We ran DD-PBE0 on HSE06 geometries on a substitutional Pd atom (PdSi) in Si (charge +1, spin 1/2, about C3v symmetry, nucleus: Si with 4 Si at 2.35 to 2.36 Å, 3.76 Å from the atom with the most spin, mean of 3 alike) and found that its spin-up minus spin-down electron count in the atom's Voronoi cell is 0.032 electrons.